First-principles data

We ran HSE06 on r2SCAN+rVV10 geometries on a freestanding HfO2 membrane with (010) faces and 6 cation layers, derived from the monoclinic P21/c polymorph (1 H2O adsorbed on each surface per 26 Å² cell) (remark: not checked against measurements; sensitive to the arrangement of H; the k-mesh can miss a band edge) and found that its ionization energy of the surface with the higher vacuum level is 7.88 eV, its E_vac − E_VBM at the surface with the lower E_vac is 7.57 eV, its depth of the conduction band minimum below the higher of the two surface vacuum levels is 2.01 eV, its electron affinity of the surface with the lower vacuum level is 1.71 eV and its calculated E_gap (counting any surface states) is 5.87 eV.

When a free-standing Hf0.5Zr0.5O2 slab (parent phase: antipolar orthorhombic Pbca, orientation: (201), cation layers: 8) (10.0 x 5.2 x 5.1 Å reference cell for hkl, interleaved Hf and Zr planes, uncovered surfaces) is calculated with r2SCAN+rVV10 (remark: the same calculation in HSE06 missed its lab check; the k-mesh can miss a band edge), the ionisation energy I from bulk E_v (mean of top and bottom faces) is 6.49 eV.

We ran r2SCAN+rVV10 on a freestanding (101)-oriented tetragonal ZrO2 (P42/nmc) thin film with a thickness of 5 cation layers (indices referred to a 3.6 × 3.6 × 5.2 Å cell, 1 × (2 N substituting for 3 O) per 45 Å² surface cell on each side) (remark: not checked against measurements; it may have no barrier to the lower form; only metastable; the k-mesh can miss a band edge) and found that its ionization energy of the surface with the higher vacuum level is 6.24 eV, its E_vac − E_VBM at the surface with the lower E_vac is 5.89 eV, its depth of the conduction band minimum below the higher of the two surface vacuum levels is 2.55 eV, its electron affinity of the surface with the lower vacuum level is 2.20 eV and its calculated E_gap (counting any surface states) is 3.69 eV.